We ran LC-ωPBE-D3(BJ)/SMD//B3LYP-D4 on the Si-O bond-breaking step in wet etching of Al silicate by aqueous HF (cluster model SiF<sub>3</sub>-OAl(OH)<sub>2</sub>(H<sub>2</sub>O)) (extra explicit waters: 3, etchant: 1 M, mechanism: associative) (remark: this method missed its lab check; includes the metal's uptake of water; the metal may hold too few waters; forms with a further bridge, which can be much lower, were left out) and found that its Gibbs energy of the third intermediate relative to the separated reactants (adduct, 25 °C) is -23.6 kJ/mol, its Gibbs energy of the fourth intermediate relative to the separated reactants (adduct, 25 °C) is -30.2 kJ/mol, its Gibbs energy of the fifth transition state relative to the separated reactants (Si-O breaks, 25 °C) is 13.6 kJ/mol and its Gibbs energy of the product complex relative to the separated reactants (25 °C) is -11.5 kJ/mol.

We ran ωB97M-V/C-PCM//B3LYP-D4 on aqueous-phase Si–N bond scission by F⁻/NH<sub>4</sub>⁺ in the SiN_x model cluster Si(NH<sub>2</sub>)<sub>2</sub>(OH)-N(SiH<sub>3</sub>)<sub>2</sub> (reactants plus 3 explicit H2O, preformed etchant complex conc. 1 M, associative mechanism) (remark: this method missed its lab check) and found that its Gibbs energy of the third intermediate relative to the separated reactants (adduct, 25 °C) is -25.8 kJ/mol, its Gibbs energy of the fourth transition state relative to the separated reactants (2 H transfers, 25 °C) is 50.6 kJ/mol, its Gibbs energy of the fourth intermediate relative to the separated reactants (adduct, 25 °C) is 34.7 kJ/mol, its Gibbs energy of the fifth transition state relative to the separated reactants (Si-N breaks, 25 °C) is 37.2 kJ/mol and its Gibbs energy of the product complex relative to the separated reactants (25 °C) is -35.1 kJ/mol.

We ran PBE0-D3(BJ)/SMD//B3LYP-D4 on the aqueous cleavage of the Si-N bond of Si(OPO(OH)2)(OH)2-NHSiH3 (a cluster model of nitride in phosphoric acid) by HF with H3PO4 (reactants plus 3 explicit H2O, preformed etchant complex conc. 1 M, associative mechanism) (remark: this method missed its lab check) and found that its Gibbs energy of the third intermediate relative to the separated reactants (adduct, 25 °C) is -50.7 kJ/mol, its Gibbs energy of the fourth transition state relative to the separated reactants (Si-N breaks, 25 °C) is -21.6 kJ/mol and its Gibbs energy of the product complex relative to the separated reactants (25 °C) is -98.9 kJ/mol.